1. triclinic Ta3NbN4O4 (P1, no. 1): r2SCAN+D3(BJ)-ATM (remark: doubtful: it includes the strain energy of another functional's geometry) energy of mixing from TaNO and NbNO in the P21/c structure 0.261 meV/atom